DFT results

With r2SCAN, we obtain for Al7As6Sb (R3m, no. 160) a me* of 0.32 m_e.
With r2SCAN+rVV10, we obtain for Mg3HgS2Te2 (R3m, no. 160) a me* of 0.14 m_e.
With LDA, we obtain for SnCa2S3 (P-3m1, no. 164) a me* of 0.51 m_e.
Calculations on Cd5OSe4 (I-4m2, no. 119) with LDA yield a me* of 0.04 m_e.